Relaxed structures from a DFT study of cleavage through a sheet of Sn on Ir sites in the (111) plane of Ir (Fm-3m); 3.91 Sn per nm² or 1 per 4 primitive cells of the plane, neutral cell, cut between atomic planes 2.22 Å apart

They can include metastable forms, forms that only their symmetry keeps from distorting, and reference structures, such as a clean host or a free molecule. Many lattices were held, and may come from another functional. Learned potentials proposed many of the starting structures, and made any amorphous part.

A slab (27 Ir and 1 Sn atoms), relaxed in r2SCAN with the first 4 atoms held:
28
Lattice="5.4355 0 0 2.7177 4.7073 0 0 0 25.8" pbc="T T F"
Ir 1.359 0.784 12.907
Ir 4.077 0.784 12.907
Ir 2.718 3.138 12.907
Ir 5.436 3.138 12.907
Ir 1.359 0.784 6.299
Ir 4.077 0.783 6.301
Ir 2.717 3.138 6.301
Ir 5.437 3.138 6.301
Ir 2.72 1.569 8.462
Ir 5.435 1.569 8.462
Ir 4.077 3.921 8.462
Ir 6.795 3.922 8.469
Ir 0.001 0 10.674
Ir 2.718 0 10.674
Ir 1.359 2.353 10.674
Ir 4.077 2.353 10.675
Ir 2.718 1.568 15.132
Ir 5.437 1.568 15.132
Ir 4.077 3.923 15.132
Ir 6.795 3.922 15.107
Ir 0.007 0.003 17.344
Ir 2.712 0.003 17.344
Ir 1.359 2.346 17.344
Ir 4.077 2.353 17.368
Ir 4.077 0.79 19.499
Ir 2.724 3.134 19.499
Ir 5.431 3.134 19.499
Sn 1.359 0.784 20.091

A periodic cell of the crystal with a sheet of the guest (Ir27Sn), relaxed in r2SCAN:
{"group": "R-3m", "cell": {"a": 5.435, "c": 46.943}, "sites": [["Ir", "6c", 0, 0, 0.1429], ["Ir", "6c", 0, 0, 0.2857], ["Ir", "6c", 0, 0, 0.4296], ["Ir", "9e", 0, 0.5, 0], ["Ir", "18h", 0.0001, 0.5, 0.8571], ["Ir", "18h", 0.0002, 0.5001, 0.4288], ["Ir", "18h", 0.0044, 0.5022, 0.2847], ["Sn", "3a", 0, 0, 0]]}
